{"compound": "Ti3Al3C", "space_group": "Fd-3m", "method": "r²SCAN", "formation energy [eV/atom]": -0.54}
{"compound": "MnB₄ (manganese tetraboride)", "space_group": "Pnnm", "method": "r²SCAN, with independent particles", "extinction coefficient k of the film at 365 nm": 2.22, "film n at 365 nm": 3.47}